Computed values

Zr(N(CH3)2)3Cp adsorbed on Si-terminated ZrSi2(021) (axes c < a < b)
functional: RPBE//rev-vdW-DF2
remark: the same calculation in rev-vdW-DF2 missed its lab check
formation energy E_f with respect to Zr(N(CH3)2)3Cp(g): 0.45 eV
formation energy relative to Zr(s), CH4(g), NH3(g) and H2(g): 11.86 eV

CH3CH(CH3)NCH/NiAl(100) (Al-terminated)
functional: r2SCAN+rVV10//rev-vdW-DF2
remark: the same calculation in rev-vdW-DF2 missed its lab check
formation energy referenced to gas-phase CH4, NH3 and H2: 2.01 eV

(-111)-oriented monoclinic ZrO2 after surface hydroxylation (4.5 × 10¹⁴ OH/cm² in bridging sites), surface Zr atom (bonded to 7 O, and to F of the adsorbate; 1.5 Å below the adsorbate-free surface's top heavy atom) beside intact adsorbed HF, adsorbate coverage of 0.75 per nm²
functional: r2SCAN ΔSCF on r2SCAN+rVV10 geometries
remark: its lab check passed, but had no case like this; at best metastable, as a reacted form is lower; less sure for a transition metal in a compound
XPS chemical shift of Zr 3d5/2 from the substrate component: 0.38 eV
initial-state contribution to the Zr 3d5/2 core-level shift relative to the substrate peak: 0.28 eV
final-state component of the Zr 3d5/2 CLS (referenced to the substrate line): 0.10 eV

amorphous Ga-Zn oxide (Ga:Zn = 5:1), O atom (bonded to 2 Ga and 1 Zn at 1.82 to 2.06 Å), defect-free, quenched sample 3
functional: HSE06 on r2SCAN geometries
remark: such values missed their lab check; a learned potential made the glass
oxygen-17 quadrupolar coupling C_Q: 5.73 MHz

sapphire (Al2O3), Ta substitutional on Al (Ta_Al), charge 0, spin 1, about C3 symmetry, nucleus: Al with 6 O at 1.84 to 1.98 Å, 3.57 Å from the atom with the most spin, mean of 3 alike
functional: r2SCAN on HSE06 geometries
net spin within the atom's Voronoi cell: 0.004 electrons

OH-terminated α-cristobalite SiO2(101) bearing 4.9 single Si–OH groups per square nanometer, C atom (in C6H17HfN2S; bonded to 3 H and N; one of 2 alike) of the adsorbed product of the step O-Hf(NEtMe)3* + H2S → O-Hf(NEtMe)2(SH)* + HNEtMe (earlier: Hf(NEtMe)4 binds at O-H and loses NEtMe as HNEtMe), adsorbate coverage of 0.61 per nm²
functional: r2SCAN ΔSCF on r2SCAN+rVV10 geometries
remark: its lab check passed, but had no case like this; the product may have lower forms
E_B(C 1s) (adsorbate-free surface E_vac = 0, calibrated to one experimental line): 290.60 eV

6-cation-layer rutile (P42/mnm) TiO2(110) slab in vacuum, 1 La (on Ti) + 1 H (interstitial) per 38 Å² 2×1 cell, clean faces, dopants at the film centre
functional: LDA on r2SCAN+rVV10 geometries
remark: not checked against measurements
solution energy (taking up hexagonal La2O3 and H2O and giving off rutile TiO2): 1.364 eV per La
absolute change on doping in the vacuum-level difference between the two faces: 1.72 eV

additional B adatom on Ru(0001) already carrying 23.9 B atoms/nm², slab area 1.59 × 10⁻¹⁴ cm² per cell
functional: RPBE//rev-vdW-DF2
remark: the same calculation in rev-vdW-DF2 missed its lab check on clean surfaces; the search may have missed a lower arrangement of the layer; the clean surface's cell may differ in width
adsorption energy relative to that on the clean surface (positive = destabilized): -0.22 eV

amorphous oxide with a metal composition of In:Ga:Zn = 3:1:1, O atom (bonded to 2 In and 2 Zn; 3.07 Å from the defect) at interstitial H (charge -1; as a hydroxyl; nearest metals In at 2.3 Å, Zn at 2.3 Å, Zn at 2.6 Å, In at 2.7 Å and In at 2.8 Å)
functional: HSE06 on r2SCAN geometries
remark: such values missed their lab check; a learned potential made the glass; it may ionize in a larger cell; metals trap two of the electrons, and in HSE06 such forms are almost never as stable as charge +1
oxygen-17 quadrupolar coupling C_Q: 4.42 MHz

Si–Si bond rupture in aqueous medium with F⁻ as the etching species (silicon represented by the cluster SiH(SiH3)2–SiH3), direct reaction in 1 M etchant without forming an adduct, 6 extra explicit solvent waters
functional: r2SCAN-D4/SMD//B3LYP-D4
remark: this method missed its lab check; the change with temperature is unreliable
log10 of the per-bond transition state theory rate in s⁻¹ at 80 °C in 1 M etchant: -6.4

cassiterite (SnO2), In–In defect pair (In_Sn–In_Sn), -1 charge state, S = 1/2, symmetry close to Cs
functional: r2SCAN on HSE06 geometries
spin population summed over all In atoms: -0.01 electrons
spin population summed over all O atoms: 1.03 electrons
spin population summed over all Sn atoms: -0.02 electrons

shorted metal-ferroelectric-metal structure of Pca2_1 ZrO2(001) with Ti-terminated TiN(111) as top and bottom electrodes, 10 cation monolayers, rocksalt TiN epitaxially strained to the ferroelectric, atomically sharp interfaces, monodomain, P referenced to the Fm-3m fluorite phase
functional: TASK on r2SCAN+rVV10 geometries
remark: not checked against measurements; a band edge is near the Fermi level in r2SCAN+rVV10, so carriers may spill into the film
E_⊥ in the film (normal to the film plane, negative if opposing P): -4.2 MV/cm